Q: What does r²SCAN give for famatinite Cu3SbS4 ((100) biaxial strain, ε_∥ = +3%, ε_⊥ = 0)?
A: The electronic DOS in a window of about ±0.2 eV centered on the Fermi energy is 0.199 states/eV per atom and the average in-plane stress (tensile positive) is 4.328 GPa.

Q: What does r²SCAN give for Au2PtSnO4 (P-3m1)?
A: The electronic DOS in a window of about ±0.2 eV centered on the Fermi energy is 0.314 states/eV per atom.

Task: estimate the PBE+D3(BJ) result for Pb2Hg2SeSTe2 (Pmm2) (fixed Cd2Hg2SeSTe2 cell).
Answer: electronic DOS in a window of about ±0.2 eV centered on the Fermi energy 0.127 states/eV per atom

Task: estimate the RPBE result for Fe2CoPd (P4/mmm) (biaxial ε_∥ = -3.6%, (001) plane).
Answer: electronic DOS in a window of about ±0.2 eV centered on the Fermi energy 0.880 states/eV per atom, average electron speed at the Fermi level 3.074 10⁵ m/s, electron spin polarization in an energy window around E_F -64.46 % and highest spin magnetic moment among all atomic sites 2.846 μB